Calculated properties

Compound	Space group	Case	Method	Remark	Result
pre-reaction complex of the gas-phase ligand exchange RhCl(PF3)2 + SiH2Cl2 → RhH(PF3)2 + SiHCl3	-	singlet spin state	ωB97X-D3(BJ)	-	Rh-Cl distance (bond that the reaction breaks) 2.31 Å; Rh-Cl Mayer bond order (bond that the reaction breaks) 0.81; Si-H distance (bond that the reaction breaks) 1.82 Å; Si-H Mayer bond order (bond that the reaction breaks) 0.35; Rh-H distance (bond that the reaction forms) 1.63 Å; Rh-H Mayer bond order (bond that the reaction forms) 0.59
CH2OH* dissociation into CH2* and OH* on the Al/Ir-terminated IrAl(110) surface	-	-	optB88-vdW//rev-vdW-DF2	not checked against measurements	reaction energy (each species adsorbed separately) -0.28 eV
Si* on Si-terminated NbSi2(10-12)	-	supercell area of 1.53 nm²	r2SCAN+rVV10//rev-vdW-DF2	not checked against measurements; at best metastable in rev-vdW-DF2	mean formation energy per adsorbate (15.6 per nm², against SiH4(g) and H2(g)) -0.04 eV
dried amorphous SiO2, with strained, exposed Si and 1.4 free OH per nm²	-	reaction PH2(tBu) → C4H10P* + H* (by P-H scission, with the H going to the surface's O, opening one of the surface's Si-O bonds; PH2(tBu) = (tert-butyl)phosphine), 1.45 nm² cell, gas at 10 Pa	transition-state theory on HSE06-D3(BJ)//r2SCAN+rVV10	r2SCAN+rVV10 missed its lab check on sticking probabilities; one patch of a glass that a learned potential made; the slab has a lower form	Arrhenius activation energy of the reaction from the adsorbed state (250 °C) 0.94 eV; log10 of the rate constant of the reaction from the adsorbed state in s⁻¹ (250 °C) 4.1; log10 of the reverse rate constant in s⁻¹ (250 °C) 2.6; log10 of the forward rate per site in s⁻¹, ignoring the reverse reaction (250 °C) 2.9
[MoO4]²⁻(aq) + C6H8O7(aq) ⇌ [MoO2(C6H5O7)(OH)]²⁻(aq) + H2O	-	ligand, in any protonation state: citrate	ωB97M-V/SMD//B3LYP-D4 with no outer waters	not checked against measurements, and ωB97M-V/SMD's mean absolute error on binding constants is 8.1 log units	log10 of the equilibrium constant at 25 °C 14.1; standard Gibbs energy of reaction at 25 °C -80.4 kJ/mol
a regular Si-Si bond with added S near the interface of nitrided SiO2 on Si(001)	-	1.2 Å into the Si from interface 1	DFT-HSE06	one site in one model; not checked against measurements	passivation reaction energy (negative if exothermic) exchanging atoms with orthorhombic S8 (Fermi level at mid-gap of Si) -0.36 eV; passivation reaction energy (negative if exothermic) from H2S, releasing H2 (Fermi level at mid-gap of Si) 0.07 eV
LaRhIn	P-62m	cell and coordinates from the r²SCAN meta-GGA	r2SCAN with spin–orbit coupling + Boltzmann transport with a constant mean free path	the same calculation in r2SCAN missed its lab check; a component's sign depends on the scattering that is assumed	ordinary weak-field Hall coefficient at 295 K (negative if electron-like) (field along a) -1.49 ×10⁻¹⁰ m³/C; ordinary weak-field Hall coefficient at 295 K (negative if electron-like) (field along c) 2.10 ×10⁻¹⁰ m³/C; ordinary weak-field Hall coefficient at 295 K (negative if electron-like) (averaged over directions) -0.290 ×10⁻¹⁰ m³/C
TS3 structure on the aqueous-phase pathway for Ge–Si scission of Ge(SiH3)F2-SiH3 (a molecular model of SiGe) by the HF2⁻ anion	-	3 further explicit waters, etchant at 1 mol/L, associative path; at this point: Ge-F forms and H transfer	B3LYP-D4/C-PCM	-	Ge-Si distance (bond to the leaving group) 2.446 Å; magnitude of the imaginary frequency 97 cm-1; Ge-F distance (forming bond) 1.893 Å; angle between the forming bond and the bond to the leaving group 88 degrees
gaseous ZrMeCl2⁺	-	singlet, cation of: dichloro(methyl)zirconium	ωB97X-D3(BJ)	-	Zr-C distance 2.119 Å; Zr-Cl distance (center to ligand) 2.256 Å; C-Zr-Cl angle 104 degrees; Cl-Zr-Cl angle 111 degrees
gallium(III) antimonide-I	-	Si interstitial, under the most favourable growth conditions for the dopant, Δμ_Si = 0 eV relative to the elemental phase	r2SCAN+rVV10 with HSE06 band edges	an unsure finite-size correction; a lower state may be missing; not checked against measurements	formation energy with Fermi level at valence band top (charge +2) 2.52 eV; formation energy with Fermi level at valence band top (charge +1) 3.07 eV; formation energy with Fermi level at valence band top (charge 0) 3.71 eV; formation energy with Fermi level at valence band top (charge -1) 4.57 eV; formation energy with Fermi level in mid gap 3.40 eV
isolated neutral He–Mn atom pair	-	collision: head-on, energy: CM frame, electronic state: lowest found	scalar-relativistic ωB97M-V	not checked against measurements	distance of closest approach (at 1 eV) 1.860 Å; distance of closest approach (at 3 eV) 1.404 Å; distance of closest approach (at 10 eV) 1.054 Å; distance of closest approach (at 30 eV) 0.795 Å; distance of closest approach (at 100 eV) 0.540 Å; distance of closest approach (at 300 eV) 0.3653 Å
a-InGaZnO4 obtained at a quenching rate of 3 K ps⁻¹	-	O atom (neighbours Ga at 1.87 Å (which has 4 O), Zn at 1.89 Å (4 O), Zn at 1.94 Å (4 O); 2.39 Å from the defect) at interstitial H (charge 0; as H on metal; nearest metals Zn at 1.8 Å, Ga at 2.2 Å, Zn at 2.4 Å, Zn at 2.6 Å and Ga at 2.7 Å)	LAK on r2SCAN geometries	a learned potential made the glass; this form is never the stable one in HSE06	net s spin on the atom (in its PAW sphere) 0.004 electrons; net p spin on the atom (in its PAW sphere) 0.131 electrons
isolated slab with 7 metal-atom layers built from bulk P42/nmc HfO2 in the (100) orientation	-	clean slab, indexed to a 3.6 × 3.6 × 5.2 Å bulk cell	one-shot HSE06 on r2SCAN+rVV10 orbitals and geometries	not checked against measurements; the k-mesh can miss a band edge	ionisation energy (mean of both faces) 6.42 eV; electron affinity (mean of both faces) 1.28 eV; calculated band gap (counting any surface states) 5.1 eV
cyclo[CCH(O)CHCH2CHCH] adsorbed on Ir(211)	-	-	RPBE//rev-vdW-DF2	the same calculation in rev-vdW-DF2 missed its lab check	formation energy (against H2O(g), CH4(g) and H2(g)) 8.36 eV
bare Mo(110)	-	reaction Mo(CO)6 → Mo(CO)5* + CO* at a full inhibitor layer of butanoic acid (bound by nPrCOOH → C4H7O* + O* + ½ H2; 3.9 per nm²), less one molecule per cell,, 1.54 nm² cell, gas at 10 Pa	transition-state theory on optB88-vdW//r2SCAN+rVV10	not checked against measurements; a higher saddle may lie on the way; from a constrained structure, not a true saddle; with estimated vibrations	Arrhenius activation energy of the reaction from the adsorbed state (250 °C) 0.25 eV; log10 of the rate constant of the reaction from the adsorbed state in s⁻¹ (250 °C) 10.6; log10 of the reverse rate constant in s⁻¹ (250 °C) 6.4; log10 of the forward rate per site in s⁻¹, ignoring the reverse reaction (250 °C) 2.2
polar orthorhombic (Pca21) HfO2 with Lu on 12.5% of the cation sites and Ta on 12.5% of the cation sites	-	stress-free, one quasi-random Hf24Lu4Ta4O64 cell, uniform polarization reversal with oxygen crossing the cation planes, through Pbcm	r2SCAN+rVV10	-	mean travel of the anions relative to the cations 0.691 Å; effective charge of an anion over its travel -2.03 e